Calculations on trigonal Y₄In₂CN in P3̄m1, trigonal with r2SCAN meta-GGA yield a permittivity at 633 nm (ε1) of 1.7 and a permittivity at 633 nm (ε2) of 10.

With r2SCAN meta-GGA, we obtain for tetragonal HfTiIn₂ in P4/mmm, tetragonal a nearest neighbours (Hf–Ti) of 3.05 Å and a nearest neighbours (In–In) of 3.05 Å.